Computed values

As1 P1 Sr3 (space group P21/c) (300 K) was studied in r2SCAN+rVV10, where its median mean free path of heat-carrying phonons equals 26 nm, its median heat-carrier speed equals 2.0 km/s and its median phonon scattering time for heat-carrying modes equals 11 ps.
Al1 S1 Si1 (space group R-3m) (600 K) was studied in r2SCAN+rVV10, where its κL along a in a single 100 nm grain equals 12 W/(m·K), its intragrain lattice thermal conductivity along b for a grain size of 100 nm equals 12 W/(m·K) and its grain-interior phonon thermal conductivity parallel to c at 100 nm grain size equals 0.88 W/(m·K).
Within r2SCAN+rVV10, wurtzite indium monoarsenide is found to have an average phonon frequency of the In atoms of 121 1/cm and an average phonon frequency of the As atoms of 173 1/cm.
Na2CeS3 (space group C2/m) was studied in r2SCAN, where its volume per atom equals 23.4 Å³/atom.